{"compound": "BiTeSe (201̄) surface", "space_group": "C2/m", "system": "Se termination above Te, from the bulk band edges", "method": "HSE06", "EA [eV]": 4.5}
{"compound": "BaAuScTe₃ (001) surface", "space_group": "P2₁/m", "system": "Te termination above Te and Sc, from the bulk band edges", "method": "HSE06", "EA [eV]": 4.3}
{"compound": "Hf₂ZrN₄ (001) surface", "space_group": "Cmcm", "system": "a half layer of ZrN termination above N, from the bulk band edges", "method": "HSE06", "EA [eV]": 4.7}
{"compound": "half-Heusler titanium nickel tin (111) surface", "space_group": "F4̄3m", "system": "Ti termination above Ni, from the bulk band edges", "method": "r2SCAN", "EA [eV]": 3.3}
{"compound": "Ag2CO3", "space_group": "P21/m", "system": "(11-1) surface, ending in AgO over C, from the bulk band edges", "method": "r2SCAN", "EA [eV]": 4.4}
{"compound": "YBO₂Se (110) surface", "space_group": "Cmc2₁", "system": "Se termination above Y, from the bulk band edges", "method": "r2SCAN", "EA [eV]": 2.8}
{"compound": "Al₂CS (110) surface", "space_group": "I4̄2d", "system": "Al termination above CS, from the bulk band edges", "method": "r2SCAN", "EA [eV]": 3.9}
{"compound": "lithium arsenide (Li₃As)", "space_group": "P6₃/mmc", "system": "(0001) slab, Li termination above LiAs, from the bulk band edges", "method": "HSE06", "EA [eV]": 2.1}
{"compound": "AgAuS4", "space_group": "P2/c", "system": "(102) surface, ending in 2 S over AgAu, from the bulk band edges", "method": "r2SCAN", "EA [eV]": 5.2}
{"compound": "M'-YTaO4", "space_group": "P2/c", "system": "(010) surface, ending in 2 O over Y, from the bulk band edges", "method": "r2SCAN", "EA [eV]": 3.3}
{"compound": "C4H14F2N2O10P2U2", "space_group": "P-1", "system": "(100) surface, ending in O over half a plane of F and H, from the bulk band edges", "method": "HSE06", "EA [eV]": 4.0}
{"compound": "Sr₅Ga₆O₁₄ (001) surface", "space_group": "P2₁/c", "system": "a half layer of Sr termination above Sr, from the bulk band edges", "method": "r2SCAN", "EA [eV]": -0.7}
{"compound": "Cd2SnGeP4", "space_group": "I-4", "system": "(110) surface, ending in CdGeP2 over P, from the bulk band edges", "method": "HSE06", "EA [eV]": 4.3}
{"compound": "HfTi2Pt4Sb4", "space_group": "I-42m", "system": "(001) surface, ending in half a plane of HfSb2 over 2 Pt, from the bulk band edges", "method": "r2SCAN", "EA [eV]": 3.6}
{"compound": "Sr₃CoRuO₆ (001) surface", "space_group": "C2/c", "system": "O termination above SrCo, from the bulk band edges", "method": "r2SCAN+U", "EA [eV]": 2.6}
{"compound": "dolomite calcium magnesium carbonate (0001) surface", "system": "a half layer of Ca termination above CO₃, from the bulk band edges", "method": "r2SCAN", "EA [eV]": 0.3}
{"compound": "K₂Mn(SO₄)₂·2H₂O (010) surface", "space_group": "P1̄", "system": "H termination above O, from the bulk band edges", "method": "HSE06", "EA [eV]": 0.8}
{"compound": "CH₅B₉Br₅Cs (001) surface", "space_group": "P4/nmm", "system": "a half layer of Cs termination above Br, from the bulk band edges", "method": "r2SCAN+rVV10", "EA [eV]": 1.5}
{"compound": "AgAs₃O₈ (001) surface", "space_group": "C2/m", "system": "a half layer of Ag termination above O, from the bulk band edges", "method": "r2SCAN", "EA [eV]": 4.9}
{"compound": "Cu(NH₃)₂Br (001) surface", "space_group": "C2/c", "system": "H termination above a half layer of Cu and NH, from the bulk band edges", "method": "HSE06", "EA [eV]": 1.0}
{"compound": "ZnMn2F6", "space_group": "P42/mnm", "system": "(110) surface, ending in 3 F over Zn2Mn4F6, from the bulk band edges", "method": "r2SCAN+U", "EA [eV]": 3.8}
{"compound": "half-Heusler YNiBi", "space_group": "F-43m", "system": "(100) surface, ending in half a plane of Ni over YBi, from the bulk band edges", "method": "r2SCAN", "EA [eV]": 3.3}
{"compound": "WO(PO₄)", "space_group": "Pna2₁", "system": "(010) slab, O₂P termination above O, from the bulk band edges", "method": "r2SCAN+U", "EA [eV]": 5.8}
{"compound": "Na₂CrO₄·4H₂O (011) surface", "space_group": "P2₁/c", "system": "H termination above H and Na₂O₃, from the bulk band edges", "method": "HSE06", "EA [eV]": 3.0}
{"compound": "SrGe2F6", "space_group": "C2/m", "system": "(201) surface, ending in F over GeF2, from the bulk band edges", "method": "HSE06", "EA [eV]": 2.0}
{"compound": "calcium manganese pyrophosphate (CaMnP₂O₇)", "space_group": "P1̄", "system": "(100) slab, O termination above O, from the bulk band edges", "method": "r2SCAN+U", "EA [eV]": 2.6}
{"compound": "Cu₂GaAlSe₄ (110) surface", "space_group": "I4̄", "system": "CuGaSe₂ termination above CuAlSe₂, from the bulk band edges", "method": "r2SCAN", "EA [eV]": 4.2}
{"compound": "cubic RbNiF3", "space_group": "Pm-3m", "system": "(210) surface, ending in 0.5 F (out of NiF2) over RbF0.5 (out of RbF) and NiF2, from the bulk band edges", "method": "r2SCAN+U", "EA [eV]": 2.0}
{"compound": "Ba₂MnV₂O₈(OH)", "space_group": "P2₁/m", "system": "(101̄) slab, BaO₂ termination above 2 V, from the bulk band edges", "method": "r2SCAN+U", "EA [eV]": 4.6}
{"compound": "SrFe2(P2O7)2", "space_group": "P-1", "system": "(112) surface, ending in O over half a plane of O and O, from the bulk band edges", "method": "HSE06", "EA [eV]": 5.9}
{"compound": "CdBe₄Te₅ (100) surface", "space_group": "I4̄m2", "system": "CdBe₄Te₅ termination above CdBe₄Te₅, from the bulk band edges", "method": "r2SCAN+rVV10", "EA [eV]": 3.2}
{"compound": "Cd3TeS2", "space_group": "Fdd2", "system": "(132) surface, ending in Cd3TeS2 over Cd3TeS2, from the bulk band edges", "method": "r2SCAN+rVV10", "EA [eV]": 4.7}